1. Ni2GeSi in Pmc21: PBE volume per atom 13 Å³/atom
2. ZrTiGe2Si2(100) surface in C2, no. 5, 8.7 Å thick film: PBE (remark: doubtful: it includes the strain energy of another functional's geometry) γ_surf 1.4 J/m²
3. ThSe2S in Pm: mBJ hole conductivity effective mass (directional harmonic mean) 1.694 m_0
4. WSTe, sheet: optB86b-vdW (remark: doubtful) CBM depth below vacuum 4.6 eV
5. TaSi in Fm-3m: MACE-MPA-0 (machine-learned potential) K0 114 GPa
6. ordered PdGe0.5Si0.5(100) surface in Pmn21, no. 31, 6.9 Å thick film: PET-OMat-S (machine-learned potential) γ_surf 1.1 J/m²
7. LuRu2Si2 in I4/mmm, no. 139, neutral lutetium-site vacancy (VLu), 25 atoms/cell: PBE mean outward relaxation of the nearest neighbours around the defect 0.002 Å, largest displacement of a host atom 0.023 Å
8. titanium nitride, slab model of the (110) surface, approximately 8 Å thick: PBE+rVV10L work function 3.2 eV
9. Zr3MoC4 in C2/m, no. 12: PET-OMAD-S (machine-learned potential) minimum optical phonon frequency ω_min at the Γ point (imaginary modes negative) 134.8 1/cm
10. Bi3SbTe6, neutral bismuth-site vacancy (VBi) (site 1 of 3) in a sheet, 20 atoms/cell: PBE work function 4.6 eV
11. TiSiC2(11-20) surface in P3m1, no. 156, 8.1 Å thick film: RPBE ionisation energy 4.2 eV
12. Cs2Pb2Cl3Br3 in Amm2, no. 38: PBE hole conductivity effective mass (directional harmonic mean) 0.274 m_0